First-principles data

Compound & Symmetry & Case & observed & Theory & Computed bandgap energy [eV] \\
\hline
Cu$_4$CaAs$_2$ & P4$_2$/mnm & with the lattice vectors of CaCu$_4$P$_2$ & - & r2SCAN meta-GGA & 0.00 \\
In$_2$S$_3$ & R-3c & -0.75% [0001] uniaxial strain & unstrained In2S3 (β, I41/amd): band gap = 2.0 eV (direct) & HSE06 hybrid DFT & 1.51 \\
Sn$_4$Sc$_8$TeSe$_3$ & R-3m & - & - & r2SCAN meta-GGA & 0.00 \\
In$_8$CuCoNi$_2$ & P422 & with the lattice vectors of Ni$_2$AgCuIn$_8$ & - & HSE06 hybrid DFT & 0.00 \\
Sn$_2$CdPb$_2$S$_5$ & R-3m & biaxially strained by -0.5% in the (0001) plane & - & HSE06 hybrid DFT & 0.55 \\
SnO$_2$ & I-42d & - & SnO2 (P42/mnm): band gap = 3.7 eV (n-type) & DD-RSH-CAM & 6.69 \\
Ta$_6$CP$_5$ & Amm2 & - & - & optPBE-vdW & 0.00 \\
Sr$_3$As$_2$ & Fdd2 & - & - & HISS & 1.69 \\
Cd$_3$PbS$_3$Se & R3m & - & - & HSE06 hybrid DFT & 1.84 \\
YbPo & Fm-3m & - & - & AM05+SOC & 0.00 \\
PdRbF$_6$ & R-3m & - & - & SCAN & 0.00 \\
Na2AlGaSSe3 & P1 & - & - & AM05 & 2.58 \\